- the reaction Ru(Me-amd)2(CO)2* → Ru(Me-amd)(CO)2* + Me-amd* on Ru(10-15) precovered with 5.9 CO per nm², 1.69 nm² cell, Me-amd: N,N'-dimethylacetamidinate: rev-vdW-DF2 r(Ru···N) of the scissile bond in the transition structure 2.67 Å, TS imaginary mode frequency with a frozen slab (absolute value) 66 1/cm, net adsorbate charge at the transition state from Bader analysis -0.58 e, ZPE correction to the forward barrier 0.00 eV